| Crystal | System | Functional | Result |
|---|---|---|---|
| gaseous Co(CO)2(NO)(PMe3)⁻ | doublet, anion of: dicarbonyl(nitrosyl)(trimethylphosphine)cobalt | ωB97X-D3(BJ) | net Hirshfeld charge on the Co atom -0.16 e; lowest sum of C and O Hirshfeld charges within one carbonyl ligand -0.27 e; highest sum of the C and O Hirshfeld charges within one carbonyl ligand -0.23 e; net Hirshfeld charge of the nitrosyl ligand -0.40 e; net Hirshfeld charge on the coordinated trimethylphosphine 0.05 e; unpaired spin population on cobalt from Hirshfeld analysis -0.60 |
| gaseous Co(acac)(CO) | name: (acetylacetonato)(carbonyl)cobalt | ωB97X-D3(BJ) | net Hirshfeld charge on the Co atom 0.26 e; Hirshfeld partial charge on the acetylacetonate (acac) group -0.26 e; Hirshfeld charge on the CO ligand -0.01 e; unpaired spin population on cobalt from Hirshfeld analysis 2.00; Hirshfeld ρs(acac) 0.08; integrated spin density on the CO ligand (Hirshfeld partitioning) -0.07 |